Calculated properties

face-centered cubic Pt was studied in DFT (LDA), where its density of states within about 0.4 eV of the Fermi level equals 1.540 states/eV per atom.
Within DFT-r2SCAN, Cu substituting for Ga (4-fold site) in Ca2ZnGa3Al4 (P-4m2) (1 in 12) (remark: doubtful) is found to have a density of states within about 0.4 eV of the Fermi level of 0.214 states/eV per atom.
Within GFN1-xTB (tight binding), a neutral S vacancy (site 4 of 7) in TiMo3S7Se (Pm) (24-atom cell) (remark: doubtful: it relaxed to a cell whose proportions differ from the given one's by over 8%) is found to have a density of states within about 0.4 eV of the Fermi level of 0.516 states/eV per atom.
Within HISS, a cadmium-for-germanium substitution (Cd(Ge)) in orthorhombic Cu2GeSe3 (1 in 5) is found to have a density of states within about 0.4 eV of the Fermi level of 0.235 states/eV per atom.
tetragonal Ti2MoCr3 (P4/mmm, no. 123) was studied in vdW-DF-cx, where its density of states within about 0.4 eV of the Fermi level equals 1.322 states/eV per atom.
An antimony-for-tantalum substitution (Sb(Ta)) (next to 13 Ta and 1 Te) in a sheet of Ta5Te2 (1 in 20) was studied in DFT-PBEsol, where its density of states within about 0.4 eV of the Fermi level equals 0.632 states/eV per atom.
CuAl2-type FeSn2 was studied in TASK (remark: not the ground state), where its density of states within about 0.4 eV of the Fermi level equals 0.471 states/eV per atom, its spin polarisation near the Fermi level equals -31.97 % and its largest spin moment on one atom equals 2.481 μB. Experimentally, it has an ordered moment of 1.6 μB (tetragonal, for Fe, neutron diffraction).
Within DFT-PBEsol, Ba substituting for La in LaCuO3 (R-3c) (1 in 8) is found to have a density of states within about 0.4 eV of the Fermi level of 0.245 states/eV per atom.
A neutral Ta vacancy (14-fold site) in Ta4V3 (P6/mmm) (28-atom cell) was studied in HSEsol, where its density of states within about 0.4 eV of the Fermi level equals 0.750 states/eV per atom.
Within rMS-RPBEl, YbAuIn2 (Cmcm) is found to have a density of states within about 0.4 eV of the Fermi level of 0.319 states/eV per atom.
trigonal GeSi7C7Sn (P3m1, no. 156) was studied in r²SCAN+D3(BJ), where its density of states within about 0.4 eV of the Fermi level equals 0.121 states/eV per atom.
Within SOGGA, orthorhombic Sc2Pt4AlGe (Amm2, no. 38) is found to have a density of states within about 0.4 eV of the Fermi level of 0.304 states/eV per atom.
A neutral Sn-on-Ta antisite in Ti3TaSn2 (P-3m1) (54-atom cell) was studied in DFT-r2SCAN, where its density of states within about 0.4 eV of the Fermi level equals 0.777 states/eV per atom.
Within BEEF-vdW, tetragonal FeCoSn4 (I422, no. 97) is found to have a density of states within about 0.4 eV of the Fermi level of 0.722 states/eV per atom, a spin polarisation near the Fermi level of -35.12 % and a largest spin moment on one atom of 2.012 μB.
Within DFT-r2SCAN, a neutral silicon antisite on the zinc site (Si(Zn)) (next to 8 Sc and 6 Zn) in rhombohedral Sc4Zn3Si (R-3m, no. 166) (32-atom cell) is found to have a density of states within about 0.4 eV of the Fermi level of 0.580 states/eV per atom.
An aluminum-for-silicon substitution (Al(Si)) (site 2 of 5) in monoclinic Ge6Si5C (Pm, no. 6) (1 in 10) was studied in DFT-r2SCAN, where its density of states within about 0.4 eV of the Fermi level equals 0.140 states/eV per atom.
PtNi5GeSi5 (Pm) was studied in r²SCAN+rVV10, where its density of states within about 0.4 eV of the Fermi level equals 0.262 states/eV per atom.
CoNi2InSb (P-6m2) was studied in PBEsol+SOC, where its density of states within about 0.4 eV of the Fermi level equals 0.838 states/eV per atom.
A neutral silicon vacancy defect (Vac(Si)) in tetragonal Ta3Si2 (P4/mbm, no. 127) (30-atom cell) was studied in DFT-HSE06, where its density of states within about 0.4 eV of the Fermi level equals 0.353 states/eV per atom.
An iodine-for-selenium substitution (I(Se)) (site 2 of 2) in rhombohedral Pt3Se4 (R-3m, no. 166) (1 in 16) was studied in DFT-HSE06, where its density of states within about 0.4 eV of the Fermi level equals 0.249 states/eV per atom.
rhombohedral Zr2TiMnS6 (R3, no. 146) was studied in DFT-r2SCAN (remark: doubtful), where its density of states within about 0.4 eV of the Fermi level equals 0.371 states/eV per atom, its spin polarisation near the Fermi level equals -41.98 % and its largest spin moment on one atom equals 4.080 μB.
Within DFT-PBEsol, a hafnium-for-tantalum substitution (Hf(Ta)) (site 2 of 2) in tetragonal ordered Ta0.625Nb0.375C (P4/mmm, no. 123) (1 in 10) is found to have a density of states within about 0.4 eV of the Fermi level of 0.324 states/eV per atom.
NbMoN2 (P-31m) was studied in DFT-HSE06, where its density of states within about 0.4 eV of the Fermi level equals 0.359 states/eV per atom.
Within DFT-PBEsol, Sc2AsS (R-3m) is found to have a density of states within about 0.4 eV of the Fermi level of 0.385 states/eV per atom.